DFT (r2SCAN) gives Ga3 In1 La2 Rh4 [P-4m2, No. 115] a gallium 4p occupation number per atom of 2.0 and a mean energy of the filled gallium 4p states measured from the Fermi level of -2.83 eV.
DFT (r2SCAN) gives Cr2AlC (chromium aluminum carbide) [R3m, No. 160] a density of states at the Fermi level of 0.42 per eV per atom.
DFT (r2SCAN) gives Co5 Sn4 Zr18 [Pm, No. 6] a saturation magnetic polarisation Js of 0.076 T and a spin polarisation at the Fermi level of 11 %.
r2SCAN+rVV10 gives Cl5 K2 Li1 Sn1 [Cmc21, No. 36] an EFG Vzz (Li) of 0.145 ×10²¹ V/m², an EFG asymmetry (Li) of 0.07, an abs(CQ) for Li of 0.141 MHz, a highest pure quadrupole resonance frequency of lithium of 0.070 MHz, an EFG Vzz (Sn) of -14.9 ×10²¹ V/m² and an EFG asymmetry (Sn) of 0.49.
r2SCAN+rVV10 predicts that Ge1 In1 Te1 [R-3m, No. 166] has a percentage of solar radiation absorbed by an opaque slab of 64 %, a visible light transmittance of a 10 nm film of 40 %, a width of the photon-energy range with hyperbolic dispersion of 0.00 eV and a mean imaginary part of the interband dielectric function from 800 to 2500 nm of 1.8.
DFT (r2SCAN) predicts that Mg3 Ni2 Sn3 [Cmcm, No. 63] has a ⟨q_Bader⟩(Mg) of 1.56 e, a ⟨q_Bader⟩(Ni) of -1.06 e and a ⟨q_Bader⟩(Sn) of -0.85 e.
DFT (r2SCAN) gives Cu2P3O10 [P21/m] an EFG Vzz (Cu) of 11.9 ×10²¹ V/m², an EFG asymmetry (Cu) of 0.81, an abs(CQ) for Cu of 63.4 MHz and a highest pure quadrupole resonance frequency of copper of 35.0 MHz.
hybrid DFT (HSE06) gives Li2CePuSe4 [P2/m] a theoretical E_gap of 2.11 eV.
DFT (r2SCAN) gives K2NpPuO6 [Fm-3m] a hull distance of 48 meV per atom, a cohesive energy of 5.57 eV atom⁻¹, a mass density of 6.94 g/cm³ and a formation enthalpy with spin-orbit coupling of -2.978 eV atom⁻¹.
DFT (r2SCAN) gives Ba4 O10 Sn3 [I4/mmm, No. 139] a C11 of 248 GPa, a C12 of 74.9 GPa, a C13 of 80.0 GPa, a C33 of 236 GPa, a C44 of 64.3 GPa and a C66 of 88.1 GPa.
r2SCAN+rVV10 gives C15H16BrNO4 [P21, No. 4] an average Bader volume per C atom of 8.6 Å^3, an average Bader volume per H atom of 6.2 Å^3, an average Bader volume per O atom of 16.9 Å^3, an average Bader volume per N atom of 11.3 Å^3 and an average Bader volume per Br atom of 37.9 Å^3.
r2SCAN+U gives Gd7 O26 Ti8 [P1, No. 1] a C11 of 251 GPa, a C12 of 88.0 GPa, a C13 of 87.6 GPa, a C22 of 188 GPa, a C23 of 72.7 GPa and a C33 of 236 GPa.